DFT results

According to PBEsol, TiSi2O6 (C2) (+2% biaxial strain in the (100) plane, other dimensions held) has a static permittivity of 5.5.
According to PBE+D3(BJ), ZnSiN2 (P3m1) (remark: doubtful) has a static permittivity of 10.5.
According to PBEsol, ordered In0.5Al0.5N (P-4m2) (remark: doubtful) has a static permittivity of 10.9.
At the PBE level, ZrGeO4 (Cmmm) (remark: doubtful) shows a static permittivity of 26.8.
At the PBE level, rutile ZnF2 (P42/mnm) (+3% uniaxial strain along [001], other dimensions held) shows a static permittivity of 9.0.
At the PBE level, zinc-blende AlAs (F-43m) (at 4 GPa) shows a static permittivity of 11.0. In experiments on AlAs (F-43m) at ambient pressure, the static permittivity is 10.06 (300 K).
At the PBE level, TiSiO4 (Cmmm) ([100] axis strained uniaxially by -2.25%) (remark: doubtful) shows a static permittivity of 61.2. In experiments on Ti0.5Si0.5O2 (alloy), the static permittivity is 23 (sol-gel film calcined at 600 C, 0.5 kHz to 13 MHz, approximate).
According to PBE, AgScO2 (P63/mmc) has a static permittivity of 13.8.